First-principles data

r²SCAN + harmonic transition-state theory predicts that a threefold-coordinated Si atom with one dangling bond and three Si neighbours, near the interface between SiO$_{2}$ and Si(001) (0.7 Å into the Si from interface 2, total charge 0, reaction: Si• + H2 → Si-H + H) (remark: one path at one site in one model; the released atom ends up bonded, not free; an end point may not be fully relaxed; more than one step, with one saddle converged; only H's modes are counted; no tunnelling; the same calculation in HSE06 missed its lab check) has a k$_{f}$,H/k$_{f}$,D at 125 °C of 4.4, a k$_{f}$,H/k$_{f}$,D at 400 °C of 2.8, a k$_{H}$/k$_{D}$ for the reverse reaction at 125 °C of 4.2 and a k$_{H}$/k$_{D}$ for the reverse reaction at 400 °C of 2.3.
optB88-vdW//r²SCAN+rVV10 predicts that bis(ethylcyclopentadienyl)ruthenium adsorbed on a full inhibitor layer of butanethiol (bound by BuSH → C4H9S* + ½ H2; 5.6 per nm²), less one molecule per cell, on clean TiN(100) (1.78 nm² periodic slab model) (remark: not checked against measurements; the reference layer relaxed to a lower form) has a molecular adsorption energy (negative if bound) of -0.84 eV.
rev-vdW-DF2 predicts that the (001) facet of MoSi$_{2}$ (moly disilicide) in I4/mmm (outer planes as cut: Si/Si/Mo/Si at depths of 0.0/1.3/2.6/3.9 Å, axes: 3.2 × 3.2 × 7.9 Å) (remark: not checked against measurements) has a work function of 5.31 eV. As measured, MoSi2 (I4/mmm) has a work function of 4.73 eV.
PBE0-D3(BJ)//ωB97X-D3(BJ) gives the gas-phase dissociative electron attachment e⁻ + MoCl2(OMe) → MoCl(OMe) + Cl⁻ (remark: not checked against measurements) a thermodynamic threshold (T = 0 K) of 0.69 eV.
r²SCAN+rVV10 predicts that SiMe2(NMe2)2 adsorbed on bare RuO2(110) (intact molecule, surface coverage 0.85 nm^-2) (remark: the slab's magnetism is unchecked; the slab's magnetism is probably much exaggerated; at best metastable, as a reacted form is lower in r2SCAN+rVV10) has a min. d(N–Ru), adsorbate N to surface Ru of 2.35 Å, a largest change in Si–N bond distance upon adsorption of 0.106 Å, a largest change in C–N bond distance upon adsorption of 0.047 Å and a largest change in Si–C bond distance upon adsorption of -0.018 Å.
PBE0-D3(BJ)//ωB97X-D3(BJ) predicts that dissociative electron attachment to gas-phase YOF yielding F⁻ and YO (remark: not checked against measurements) has a thermodynamic threshold (T = 0 K) of 2.57 eV.
HSE06 on r²SCAN geometries gives an O atom (bonded to 1 In, 1 Ga and 2 Zn; 3.10 Å from the defect) at an O vacancy holding one H (charge -1; as H on metal; the missing O was bonded to 1 Ga and 2 Zn; nearest metals Zn at 1.6 Å, Zn at 1.9 Å, Ga at 2.0 Å, Zn at 2.9 Å and Ga at 3.3 Å) in amorphous multicomponent oxide with In, Ga and Zn cations in a mole ratio of 1:1:2 (remark: such values missed their lab check; a learned potential made the glass; it may ionize in a larger cell; metals trap two of the electrons, and in HSE06 such forms are almost never as stable as charge +1) a ¹⁷O NMR quadrupolar coupling parameter C_Q of 3.17 MHz.
rev-vdW-DF2 predicts that cyclo[CH(O)CH2CH2CHCHCH2CH2CH] adsorbed on Ir(211) has a minimum bond length from adsorbed-species oxygen to surface iridium of 1.93 Å, a minimum bond length from adsorbed-species carbon to surface iridium of 2.14 Å, an intramolecular O–C bond length of the adsorbed species of 1.43 Å and a d$_{max}$(C-C) within the adsorbate of 1.54 Å.